Calculated properties

formula; case; method; remark; result
α-Al2O3; aluminum-site hafnium, charge 0, spin 1/2, about C3 symmetry, nucleus: Al with 6 O at 1.82 to 1.99 Å, 2.91 Å from the atom with the most spin, mean of 3 alike; DD-PBE0 on HSE06 geometries; the sign means little, as η is near 1; ²⁷Al nuclear quadrupole coupling constant (NQCC) -2.56 MHz
Pt(CH2CHCH2)(CH2CHCH)* → Pt(CH2CHCH2)* + CH2CHCH* step on the Si-terminated PtSi(011) surface, indexed with b < a < c; -; harmonic transition-state theory on rev-vdW-DF2; "this method missed its lab check on barriers; the barrier may be far too high, as the path may not begin at the reactant's lowest pose; DFT didn't follow the whole path"; "base-10 logarithm of the forward reaction rate constant in s⁻¹ at 200 °C 4.1; base-10 logarithm of the forward reaction rate constant in s⁻¹ at 300 °C 5.7; base-10 logarithm of the forward reaction rate constant in s⁻¹ at 400 °C 6.8; lg(k_rev/s⁻¹) at 300 °C, site-normalised, unit coverages 2.6"